Calculated properties

We ran optB88-vdW//rev-vdW-DF2 on the reaction Rh(C2H4)2(acac)* + O* → Rh(CH3C(O)CHC(CH2)O)(C2H4)2* + OH* on Rh(211) (acac: acetylacetonate) (remark: the same calculation in rev-vdW-DF2 missed its lab check) and found that its ETS − EIS, with the reactants adsorbed separately as the initial state is 0.94 eV. When CH₃C(CH)C(CH₂)CH₃* + O* → CH₃C(C)C(CH₂)CH₃* + OH* on Ru(101̄5) is calculated with rev-vdW-DF2 (remark: this method missed its lab check), the ETS − EIS, with the reactants adsorbed separately as the initial state is 1.03 eV. We ran rev-vdW-DF2 on the Langmuir–Hinshelwood step cyclo[CCH(O)CH₂CH₂CHCHCH₂CH₂](a) + O(a) → cyclo[CCH(O)CH₂CH₂CCHCH₂CH₂](a) + OH(a) over Ir(111) (remark: this method missed its lab check) and found that its ETS − EIS, with the reactants adsorbed separately as the initial state is 1.39 eV. We ran rev-vdW-DF2 on MoF₅(a) + SiH₃(a) → MoF₄(a) + SiH₃F(a) on a Mo(110) surface (remark: this method missed its lab check; the path may rise further; only an estimate, as no saddle converged) and found that its ETS − EIS, with the reactants adsorbed separately as the initial state is 0.36 eV. When the reaction Si3H8* + F* → SiH3SiH2SiH2* + HF* on Si-terminated Mo3Si(110) is calculated with RPBE//rev-vdW-DF2, the ETS − EIS, with the reactants adsorbed separately as the initial state is 1.64 eV. We ran r2SCAN+rVV10//rev-vdW-DF2 on the reaction CH3CH2C(O)CHCHCHCH* + O* → CH3CH2C(O)CCHCHCH* + OH* on Co(0001) (remark: the same calculation in rev-vdW-DF2 missed its lab check; its magnetic state may differ from rev-vdW-DF2's) and found that its ETS − EIS, with the reactants adsorbed separately as the initial state is 1.46 eV. We ran rev-vdW-DF2 on CH₃CHCH₂* + O* → CH₂CHCH₂* + OH* on Cu(111) (remark: this method missed its lab check; a lower minimum lies just before the saddle) and found that its ETS − EIS, with the reactants adsorbed separately as the initial state is 0.42 eV. When the reaction AlI3* + NiCl2* → AlClI3* + NiCl* on Al/Ni-terminated NiAl(110) is calculated with optB88-vdW//rev-vdW-DF2 (remark: the same calculation in rev-vdW-DF2 missed its lab check; close to its periodic image, so may depend on the cell's size; only an estimate, as no saddle converged; further bonds break past the saddle), the ETS − EIS, with the reactants adsorbed separately as the initial state is 0.39 eV. When the reaction Al(CH3CH(CH2)CH3)3Cl* + Ti(CH3)Cl2* → Al(CH3CH(CH2)CH3)2Cl* + Ti(CH3CH(CH2)CH3)(CH3)Cl2* on Al-terminated Al3Ti(110) is calculated with RPBE//rev-vdW-DF2, the ETS − EIS, with the reactants adsorbed separately as the initial state is 1.43 eV. When the reaction Ti(CH3CH(CH2)CH3)F3* + H* → TiF3* + CH3CH(CH3)CH3* on Al-terminated γ-TiAl(110) is calculated with RPBE//rev-vdW-DF2 (remark: a much lower path may exist), the ETS − EIS, with the reactants adsorbed separately as the initial state is 1.05 eV. We ran rev-vdW-DF2 on C₂H₂* + O* → CHC* + OH* on W(110) (remark: this method missed its lab check) and found that its ETS − EIS, with the reactants adsorbed separately as the initial state is 1.89 eV. When the reaction MoH2Cp2* + H* → MoH2(Cp)* + CpH* on Mo/N-terminated β-Mo2N(001) is calculated with rev-vdW-DF2 (remark: this method missed its lab check; the saddle is only one stage's, and another may be higher; DFT didn't follow the whole path), the ETS − EIS, with the reactants adsorbed separately as the initial state is 1.49 eV.